DFT results

r2SCAN gives Ca₂NiAu₃Al₄ in P4̄m2, tetragonal an unscreened plasma frequency of 4.81 eV, a vF,rms of 6.11 ×10⁵ m/s, a ρλ of 13.5 ×10⁻¹⁶ Ω m², a smallest intraband plasma frequency of 2.57 eV, a highest plasma frequency ωp in any direction of 5.61 eV and a ρλ product along the best axis of 10.1 ×10⁻¹⁶ Ω m².
r2SCAN gives Sc₃RuRh₂ in P4/mmm, tetragonal a mean atomic volume of 16.4 Å3/atom.
r2SCAN predicts that Sc₈OS₃ in R3̄m, rhombohedral has a N_3d(EF) of Sc in states/(eV·Sc atom) of 0.84, a N_2p(EF) of O in states/(eV·O atom) of 0.055 and a N_3p(EF) of S in states/(eV·S atom) of 0.048.
r2SCAN gives LaYIn₂ in P4/mmm, tetragonal a 5d-projected electron count per La site in the occupied bands of 2.3, a centre of gravity of the occupied La 5d states with respect to the Fermi energy of -1.93 eV, a 4f-projected electron count per La site in the occupied bands of 0.1, a centre of gravity of the occupied La 4f states with respect to the Fermi energy of -1.21 eV, a 4d-projected electron count per Y site in the occupied bands of 2.0 and a centre of gravity of the occupied Y 4d states with respect to the Fermi energy of -1.84 eV.
r2SCAN gives Ti₂Ni₂AlBi in I4̄2d, tetragonal a bulk modulus K of 128 GPa.
r2SCAN+rVV10 shifted to the HSE06 gap predicts that Cs₂ThBrCl₅ in I4mm, tetragonal has an ordinary index no at 589 nm (E ⊥ c) of 1.75 and a refractive index along the c axis at 589 nm of 1.76.
HSE06 gives Cs₂KTiF₆ in Immm, orthorhombic a largest unsigned sphere-projected magnetic moment among titanium sites of 0.72 Bohr magnetons.
r2SCAN predicts that TiMnNi2Ir2Al2 in P-4m2 has a size of the spin moment per manganese atom with spin-orbit interaction included of 3.62 Bohr magnetons, a size of the spin moment per nickel atom with spin-orbit interaction included of 0.52 Bohr magnetons and a net spin moment μS from a spin-orbit calculation of 4.69 μB per formula unit.